{"compound": "carbon nitride imide (C2HN3)", "system": "absolute temperature 600 K", "method": "r2SCAN", "lattice thermal conductivity at a grain size of 100 nm [W/(m K)]": 31, "heat-capacity-weighted relative anharmonic linewidth (% of phonon frequency)": 1.3}
{"compound": "Er3Al5O12", "space_group": "Ia-3d", "system": "at 600 K", "method": "r2SCAN", "lattice thermal conductivity at a grain size of 100 nm [W/(m K)]": 3.0, "isochoric heat capacity Cv [MJ/(m³ K)]": 3.51, "heat-capacity-weighted relative anharmonic linewidth (% of phonon frequency)": 3.0, "cubic anharmonic force as a percentage of the harmonic force at classical thermal displacements": 18}
{"compound": "KHSeO3", "space_group": "P-1", "system": "at 300 K", "method": "r2SCAN", "lattice thermal conductivity at a grain size of 100 nm [W/(m K)]": 1.0, "heat-capacity-weighted relative anharmonic linewidth (% of phonon frequency)": 4.3}
{"compound": "Zn4P6N12Te", "space_group": "I-43m", "system": "absolute temperature 300 K", "method": "r2SCAN", "lattice thermal conductivity at a grain size of 100 nm [W/(m K)]": 6.4}
{"compound": "AgCO3", "space_group": "C2/c", "system": "absolute temperature 300 K", "method": "r2SCAN", "lattice thermal conductivity at a grain size of 100 nm [W/(m K)]": 3.2, "lattice heat diffusivity [mm²/s]": 1.7, "heat-capacity-weighted relative anharmonic linewidth (% of phonon frequency)": 2.9}
{"compound": "NaY(SO4)2", "space_group": "P2_1/m", "system": "absolute temperature 300 K", "method": "r2SCAN", "lattice thermal conductivity at a grain size of 100 nm [W/(m K)]": 1.8, "heat-capacity-weighted relative anharmonic linewidth (% of phonon frequency)": 2.9}
{"compound": "Lu3Ga5O12 garnet", "system": "absolute temperature 300 K", "method": "r2SCAN", "lattice thermal conductivity at a grain size of 100 nm [W/(m K)]": 2.9, "isochoric heat capacity Cv [MJ/(m³ K)]": 2.80, "heat-capacity-weighted relative anharmonic linewidth (% of phonon frequency)": 2.0, "cubic anharmonic force as a percentage of the harmonic force at classical thermal displacements": 15}
{"compound": "Si-III", "system": "absolute temperature 300 K", "method": "r2SCAN", "remark": "metallic, and in good metals electrons carry most of the heat; the lattice part leaves out scattering by electrons, so may be too high", "lattice thermal conductivity at a grain size of 100 nm [W/(m K)]": 14, "percentage contribution of four-phonon processes to the scattering of heat-carrying phonons": 6}
{"compound": "α-Sr3(PO4)2", "system": "absolute temperature 300 K", "method": "r2SCAN", "lattice thermal conductivity at a grain size of 100 nm [W/(m K)]": 1.8, "lattice heat diffusivity [mm²/s]": 0.89, "heat-capacity-weighted relative anharmonic linewidth (% of phonon frequency)": 3.1}